Crystal & Symmetry & experimental value & Theory & Remark & Result \\
\hline
B1 SrO & - & band gap = 5.8 eV & WC & - & calculated band gap E$_{g}$ 3.2 eV \\
NiPdZn10 & C2/m & - & PET-OMat-S (machine-learned potential) & - & VRH shear modulus G 23.45 GPa; E$_{VRH}$ 65.04 GPa; Hill-averaged Poisson ratio 0.387; longitudinal sound velocity v$_{l}$ (polycrystalline) 3.981 km/s; v$_{t}$ (polycrystal) 1.711 km/s; θ$_{D}$ from elastic constants 238.0 K \\
H1 Lu1 Se1 Te1 & #6 & - & r2SCAN & doubtful: it includes the strain energy of another functional's geometry & ΔE$_{f}$ -1.1 eV per atom \\
osbornite (TiN) & - & - & r2SCAN & without LO-TO splitting & ω$_{max}$(Γ) 523 cm-1 \\